{"compound": "CdSiN2", "space_group": "I-42d, no. 122", "method": "r²SCAN shifted to the HSE06 gap", "direct absorption onset at α = 1 μm⁻¹ [eV]": 3.67, "theoretical energy difference ΔE (absorption onset minus band gap) [eV]": 0.66, "direct absorption onset at α = 10 μm⁻¹ [eV]": 4.54, "direct optical absorption coefficient α at λ = 589 nm [per μm]": 0.00, "ideal solar cell efficiency for a 0.5 μm thick absorber with direct absorption only [%]": 0.5}
{"compound": "Rb2LiRhCl6", "space_group": "P-3m1", "method": "r²SCAN+rVV10 shifted to the HSE06 gap", "direct absorption onset at α = 1 μm⁻¹ [eV]": 3.57, "theoretical energy difference ΔE (absorption onset minus band gap) [eV]": 0.24, "direct absorption onset at α = 10 μm⁻¹ [eV]": 4.73, "direct optical absorption coefficient α at λ = 589 nm [per μm]": 0.00, "ideal solar cell efficiency for a 0.5 μm thick absorber with direct absorption only [%]": 1.1}
{"compound": "C38H32O4Si4", "space_group": "P-1", "method": "r²SCAN+rVV10 shifted to the HSE06 gap", "direct absorption onset at α = 1 μm⁻¹ [eV]": 3.71, "theoretical energy difference ΔE (absorption onset minus band gap) [eV]": 0.18, "direct absorption onset at α = 10 μm⁻¹ [eV]": 3.75, "direct optical absorption coefficient α at λ = 589 nm [per μm]": 0.00, "ideal solar cell efficiency for a 0.5 μm thick absorber with direct absorption only [%]": 0.5}
{"compound": "LTO lanthanum cuprate", "method": "r²SCAN shifted to the HSE06 gap", "direct absorption onset at α = 1 μm⁻¹ [eV]": 3.49, "theoretical energy difference ΔE (absorption onset minus band gap) [eV]": 0.22, "direct absorption onset at α = 10 μm⁻¹ [eV]": 3.60, "direct optical absorption coefficient α at λ = 589 nm [per μm]": 0.00, "ideal solar cell efficiency for a 0.5 μm thick absorber with direct absorption only [%]": 1.2}
{"compound": "KHg2InS4", "space_group": "I222", "method": "r²SCAN+rVV10 shifted to the HSE06 gap", "direct absorption onset at α = 1 μm⁻¹ [eV]": 2.98, "theoretical energy difference ΔE (absorption onset minus band gap) [eV]": 0.38, "direct absorption onset at α = 10 μm⁻¹ [eV]": 3.79, "direct optical absorption coefficient α at λ = 589 nm [per μm]": 0.00, "ideal solar cell efficiency for a 0.5 μm thick absorber with direct absorption only [%]": 4.2}
{"compound": "NaInPaBr6", "space_group": "P-31c", "method": "r²SCAN+rVV10 shifted to the HSE06 gap", "direct absorption onset at α = 1 μm⁻¹ [eV]": 4.32, "theoretical energy difference ΔE (absorption onset minus band gap) [eV]": 1.19, "direct absorption onset at α = 10 μm⁻¹ [eV]": 4.56, "direct optical absorption coefficient α at λ = 589 nm [per μm]": 0.00, "ideal solar cell efficiency for a 0.5 μm thick absorber with direct absorption only [%]": 0.4}
{"compound": "TlNbO(P2O7)", "space_group": "P2_1/c, no. 14", "method": "r²SCAN shifted to the HSE06 gap", "direct absorption onset at α = 1 μm⁻¹ [eV]": 4.40, "theoretical energy difference ΔE (absorption onset minus band gap) [eV]": 0.26, "direct absorption onset at α = 10 μm⁻¹ [eV]": 5.12, "direct optical absorption coefficient α at λ = 589 nm [per μm]": 0.00, "ideal solar cell efficiency for a 0.5 μm thick absorber with direct absorption only [%]": 0.0}
{"compound": "MnTaO4", "space_group": "C2/m, no. 12", "method": "r²SCAN+U shifted to the HSE06 gap", "direct absorption onset at α = 1 μm⁻¹ [eV]": 3.33, "theoretical energy difference ΔE (absorption onset minus band gap) [eV]": 0.48, "direct absorption onset at α = 10 μm⁻¹ [eV]": 3.37, "direct optical absorption coefficient α at λ = 589 nm [per μm]": 0.00, "ideal solar cell efficiency for a 0.5 μm thick absorber with direct absorption only [%]": 1.6}